Compound; Space group; System; Theory; Remark; Orientationally averaged effective hole mass (harmonic average) [m_e]
brownmillerite Sr2In2O5; Ima2; +1.6% uniaxial strain along [100]; PBE; doubtful; 0.773